First-principles data

Compound	Space group	Functional	E_f [eV atom⁻¹]
cubic ordered In0.875Al0.125P	#216	DFT-r2SCAN	-0.41
orthorhombic Ho2Ir2Al	#71	DFT-r2SCAN	-1.05
cubic Mg3HfIr4	#229	DFT-r2SCAN	-0.65
monoclinic MgTi4O9	#12	DFT-r2SCAN	-3.17
cubic NaB6	#221	DFT-PBEsol	0.02
orthorhombic Lu3Os	#62	DFT-r2SCAN	-0.32
hexagonal Sc2Ni12P7	#174	DFT-r2SCAN	-0.80
Zr5Ge2Sb2	Cmcm	r²SCAN+rVV10	-0.93
orthorhombic Ti3CuO	#63	DFT-r2SCAN	-1.25
monoclinic MnAl2Si	#14	DFT-r2SCAN	-0.15
Sn3WO6	P1	DFT-r2SCAN	-1.68
spinel ZnGa2O4	#227	DFT-r2SCAN	-2.01